Computed values

[r²SCAN] Fe2RuPt9 (space group P4/mmm), 99Ru Mössbauer spectrum: Ru IS vs. Ru metal = -0.43 mm/s, ruthenium nuclear quadrupole coupling e²Qq = -0.19 mm/s, electric field gradient (EFG) V_zz at ruthenium nuclei = -2.43 ×10²¹ V/m², η_Q(Ru) = 0.00
[r²SCAN] Ca2Ru2Ga (space group Immm, #71), 99Ru Mössbauer spectrum: Ru IS vs. Ru metal = 0.05 mm/s, ruthenium nuclear quadrupole coupling e²Qq = 0.89 mm/s, electric field gradient (EFG) V_zz at ruthenium nuclei = 11.5 ×10²¹ V/m², η_Q(Ru) = 0.21
[r²SCAN] SrCuRuO6 (space group C2), 99Ru Mössbauer spectrum: Ru IS vs. Ru metal = 0.53 mm/s, ruthenium nuclear quadrupole coupling e²Qq = -0.25 mm/s, electric field gradient (EFG) V_zz at ruthenium nuclei = -3.28 ×10²¹ V/m², η_Q(Ru) = 0.58
[r²SCAN] Sr2Ag3RuO6 (space group C2/m), 99Ru Mössbauer spectrum: Ru IS vs. Ru metal = 0.01 mm/s, ruthenium nuclear quadrupole coupling e²Qq = 0.28 mm/s, electric field gradient (EFG) V_zz at ruthenium nuclei = 3.68 ×10²¹ V/m², η_Q(Ru) = 0.00
[r²SCAN] Sc6RuP2 (space group P-62m, #189), 99Ru Mössbauer spectrum: Ru IS vs. Ru metal = 0.32 mm/s, ruthenium nuclear quadrupole coupling e²Qq = 0.70 mm/s, electric field gradient (EFG) V_zz at ruthenium nuclei = 9.03 ×10²¹ V/m², η_Q(Ru) = 0.00
[r²SCAN] NiRu2 (space group Cmcm), 99Ru Mössbauer spectrum: Ru IS vs. Ru metal = 0.03 mm/s, ruthenium nuclear quadrupole coupling e²Qq = 0.15 mm/s, electric field gradient (EFG) V_zz at ruthenium nuclei = 1.98 ×10²¹ V/m², η_Q(Ru) = 0.18
[r²SCAN] Ba2Ru2As2N (space group C2/m, #12), 99Ru Mössbauer spectrum: Ru IS vs. Ru metal = -0.34 mm/s, ruthenium nuclear quadrupole coupling e²Qq = 0.18 mm/s, electric field gradient (EFG) V_zz at ruthenium nuclei = 2.32 ×10²¹ V/m², η_Q(Ru) = 0.24
[r²SCAN] Ti2V2Ru (space group I4/mmm, #139), 99Ru Mössbauer spectrum: Ru IS vs. Ru metal = 0.05 mm/s, ruthenium nuclear quadrupole coupling e²Qq = -0.23 mm/s, electric field gradient (EFG) V_zz at ruthenium nuclei = -2.98 ×10²¹ V/m², η_Q(Ru) = 0.38
[r²SCAN] Sc3Ru2Ga4 (space group C2/m), 99Ru Mössbauer spectrum: Ru IS vs. Ru metal = -0.34 mm/s, ruthenium nuclear quadrupole coupling e²Qq = 0.75 mm/s, electric field gradient (EFG) V_zz at ruthenium nuclei = 9.72 ×10²¹ V/m², η_Q(Ru) = 0.46
[r²SCAN] Ti6MoRu (space group I4/mmm), 99Ru Mössbauer spectrum: Ru IS vs. Ru metal = 0.13 mm/s, ruthenium nuclear quadrupole coupling e²Qq = 0.12 mm/s, electric field gradient (EFG) V_zz at ruthenium nuclei = 1.53 ×10²¹ V/m², η_Q(Ru) = 0.00
[r²SCAN] V2Co3Ru (space group Cmmm, #65), 99Ru Mössbauer spectrum: Ru IS vs. Ru metal = 0.14 mm/s, ruthenium nuclear quadrupole coupling e²Qq = 0.07 mm/s, electric field gradient (EFG) V_zz at ruthenium nuclei = 0.88 ×10²¹ V/m², η_Q(Ru) = 0.57
[r²SCAN] Li4RuSbO6 (space group C2), 99Ru Mössbauer spectrum: Ru IS vs. Ru metal = -0.58 mm/s, ruthenium nuclear quadrupole coupling e²Qq = -1.43 mm/s, electric field gradient (EFG) V_zz at ruthenium nuclei = -18.4 ×10²¹ V/m², η_Q(Ru) = 0.08
[r²SCAN] Sr6AlRu2O12 (space group C2/m, #12), 99Ru Mössbauer spectrum: Ru IS vs. Ru metal = -0.11 mm/s, ruthenium nuclear quadrupole coupling e²Qq = 0.21 mm/s, electric field gradient (EFG) V_zz at ruthenium nuclei = 2.68 ×10²¹ V/m², η_Q(Ru) = 0.92
[r²SCAN] YRu2Ga2B (space group P4/mmm), 99Ru Mössbauer spectrum: Ru IS vs. Ru metal = -0.34 mm/s, ruthenium nuclear quadrupole coupling e²Qq = -0.53 mm/s, electric field gradient (EFG) V_zz at ruthenium nuclei = -6.81 ×10²¹ V/m², η_Q(Ru) = 0.42
[r²SCAN] Sc3Mn2RuGe3 (space group Amm2, #38), 99Ru Mössbauer spectrum: Ru IS vs. Ru metal = -0.38 mm/s, ruthenium nuclear quadrupole coupling e²Qq = 0.22 mm/s, electric field gradient (EFG) V_zz at ruthenium nuclei = 2.90 ×10²¹ V/m², η_Q(Ru) = 0.11
[r²SCAN] CaLa3Ru (space group Pm-3m, #221), 99Ru Mössbauer spectrum: Ru IS vs. Ru metal = 0.27 mm/s, ruthenium nuclear quadrupole coupling e²Qq = 0.00 mm/s
[r²SCAN] Sc2Ru3Zn (space group R-3m), 99Ru Mössbauer spectrum: Ru IS vs. Ru metal = 0.07 mm/s, ruthenium nuclear quadrupole coupling e²Qq = -0.38 mm/s, electric field gradient (EFG) V_zz at ruthenium nuclei = -4.88 ×10²¹ V/m², η_Q(Ru) = 0.75
[r²SCAN] YNiRu2C (space group P4/mmm, #123), 99Ru Mössbauer spectrum: Ru IS vs. Ru metal = -0.35 mm/s, ruthenium nuclear quadrupole coupling e²Qq = 0.58 mm/s, electric field gradient (EFG) V_zz at ruthenium nuclei = 7.48 ×10²¹ V/m², η_Q(Ru) = 0.42
[r²SCAN] Ca2RuAgN (space group P4/mmm, #123), 99Ru Mössbauer spectrum: Ru IS vs. Ru metal = 0.01 mm/s, ruthenium nuclear quadrupole coupling e²Qq = -1.71 mm/s, electric field gradient (EFG) V_zz at ruthenium nuclei = -22.0 ×10²¹ V/m², η_Q(Ru) = 0.00
[r²SCAN] AgRuF5 (space group C2/c), 99Ru Mössbauer spectrum: Ru IS vs. Ru metal = -0.42 mm/s, ruthenium nuclear quadrupole coupling e²Qq = -1.12 mm/s, electric field gradient (EFG) V_zz at ruthenium nuclei = -14.5 ×10²¹ V/m², η_Q(Ru) = 0.61
[r²SCAN] Ca2Ru2Si2C (space group C2/m, #12), 99Ru Mössbauer spectrum: Ru IS vs. Ru metal = -0.07 mm/s, ruthenium nuclear quadrupole coupling e²Qq = 0.12 mm/s, electric field gradient (EFG) V_zz at ruthenium nuclei = 1.59 ×10²¹ V/m², η_Q(Ru) = 0.77
[r²SCAN+rVV10] RuOF2 (space group Pca21), 99Ru Mössbauer spectrum: Ru IS vs. Ru metal = -0.32 mm/s, ruthenium nuclear quadrupole coupling e²Qq = 0.70 mm/s, electric field gradient (EFG) V_zz at ruthenium nuclei = 9.06 ×10²¹ V/m², η_Q(Ru) = 0.27
[r²SCAN] Ru2PtGa3 (space group Cmmm, #65), 99Ru Mössbauer spectrum: Ru IS vs. Ru metal = -0.66 mm/s, ruthenium nuclear quadrupole coupling e²Qq = 0.02 mm/s, electric field gradient (EFG) V_zz at ruthenium nuclei = 0.27 ×10²¹ V/m², η_Q(Ru) = 0.32
[r²SCAN] YMoRu (space group Imma, #74), 99Ru Mössbauer spectrum: Ru IS vs. Ru metal = 0.12 mm/s, ruthenium nuclear quadrupole coupling e²Qq = -0.40 mm/s, electric field gradient (EFG) V_zz at ruthenium nuclei = -5.14 ×10²¹ V/m², η_Q(Ru) = 0.25
[r²SCAN] Hf2RuGa2 (space group P4/mbm, #127), 99Ru Mössbauer spectrum: Ru IS vs. Ru metal = -0.35 mm/s, ruthenium nuclear quadrupole coupling e²Qq = 0.87 mm/s, electric field gradient (EFG) V_zz at ruthenium nuclei = 11.2 ×10²¹ V/m², η_Q(Ru) = 0.00
[r²SCAN] Pr3RuO7 (space group Amm2), 99Ru Mössbauer spectrum: Ru IS vs. Ru metal = 0.02 mm/s, ruthenium nuclear quadrupole coupling e²Qq = 0.68 mm/s, electric field gradient (EFG) V_zz at ruthenium nuclei = 8.72 ×10²¹ V/m², η_Q(Ru) = 0.09
[r²SCAN+rVV10] Ba2RuIrGe2 (space group P-4m2), 99Ru Mössbauer spectrum: Ru IS vs. Ru metal = -0.48 mm/s, ruthenium nuclear quadrupole coupling e²Qq = 0.21 mm/s, electric field gradient (EFG) V_zz at ruthenium nuclei = 2.68 ×10²¹ V/m², η_Q(Ru) = 0.00
[r²SCAN] V7Ru6B8 (space group P6/m), 99Ru Mössbauer spectrum: Ru IS vs. Ru metal = -0.05 mm/s, ruthenium nuclear quadrupole coupling e²Qq = -0.37 mm/s, electric field gradient (EFG) V_zz at ruthenium nuclei = -4.77 ×10²¹ V/m², η_Q(Ru) = 0.79
[r²SCAN+rVV10] Au2RuBr6 (space group C2/c, #15), 99Ru Mössbauer spectrum: Ru IS vs. Ru metal = -0.51 mm/s, ruthenium nuclear quadrupole coupling e²Qq = 0.87 mm/s, electric field gradient (EFG) V_zz at ruthenium nuclei = 11.3 ×10²¹ V/m², η_Q(Ru) = 0.31
[r²SCAN] RuAu2Zn5 (space group I4/mmm, #139), 99Ru Mössbauer spectrum: Ru IS vs. Ru metal = -0.67 mm/s, ruthenium nuclear quadrupole coupling e²Qq = -0.10 mm/s, electric field gradient (EFG) V_zz at ruthenium nuclei = -1.24 ×10²¹ V/m², η_Q(Ru) = 0.00
[r²SCAN] La2RuIr3Sb4 (space group P-4m2, #115), 99Ru Mössbauer spectrum: Ru IS vs. Ru metal = -0.69 mm/s, ruthenium nuclear quadrupole coupling e²Qq = -0.63 mm/s, electric field gradient (EFG) V_zz at ruthenium nuclei = -8.12 ×10²¹ V/m², η_Q(Ru) = 0.00
[r²SCAN] ScRuIn3 (space group Pm-3m, #221), 99Ru Mössbauer spectrum: Ru IS vs. Ru metal = -0.63 mm/s, ruthenium nuclear quadrupole coupling e²Qq = 0.05 mm/s, electric field gradient (EFG) V_zz at ruthenium nuclei = 0.66 ×10²¹ V/m², η_Q(Ru) = 0.00